Simulation summary

At the SCAN level, tetragonal In2GaAlSe4 (I-4, no. 82) (on the lattice of In2GaAlS4) shows a computed band gap E_g of 1.29 eV.